Simulation summary

Formula	Space group	System	Method	Result
Ca2Mg3Zn	P63/mmc	-	r2SCAN	zinc electric field gradient (Vzz) -1.24 ×10²¹ V/m²; zinc electric field gradient (EFG) asymmetry parameter 0.00; unsigned quadrupole coupling constant (QCC) of Zn 3.65 MHz; highest Zn NQR frequency 1.10 MHz
NiRuZnGe	F-43m	recoil-free γ-ray resonance absorption by ruthenium-99	r2SCAN	δIS (Ru, rel. to Ru metal) -0.56 mm/s; ruthenium nuclear quadrupole coupling e²Qq 0.00 mm/s